Crystal	Case	Method	Calculated band gap [eV]	experiment
rock-salt potassium bromide	+3% [111] uniaxial strain, lateral dimensions fixed	DD-RSH-CAM	7.6	unstrained KBr (rock salt, Fm-3m): band gap = 7.4 eV (mostly low-temperature values)